Computed values

r2SCAN meta-GGA run on CaLa₄Mg₅ (space group P4/mmm) finished: plasma frequency = 2.70 eV, rms Fermi velocity = 3.38 ×10⁵ m/s, resistivity times mean free path = 25.8 ×10⁻¹⁶ Ω m², lowest plasma frequency = 2.49 eV, highest plasma frequency = 2.79 eV, resistivity times mean free path along best axis = 23.1 ×10⁻¹⁶ Ω m²